Computed values

Formula  Symmetry  Theory  Direct absorption edge (α = 1 μm⁻¹) [eV]  Computed offset of the absorption onset above the band gap [eV]  Direct absorption edge (α = 10 μm⁻¹) [eV]  Optical absorption coefficient for vertical transitions at a wavelength of 589 nm [per μm]  η_max of an ideal 0.5 μm thick solar cell (direct transitions only) [%]
Na3PaO4  #69  r2SCAN shifted to the HSE06 gap  5.47  0.44  6.23  0.00  0.0